orthorhombic Pt1 Sn4 (Ccce), [010], [001] shear strain component = +2.25% by LDA -> DOS near EF (about ±0.2 eV) 0.327 states/eV per atom